Calculated properties

crystal & symmetry & case & theory & cell volume per atom [Å3/atom] \\
\hline
Y2FeZnC & P4/mmm & +3.6% uniaxial strain along [110] & vdW-DF3-opt1 & 17.6 \\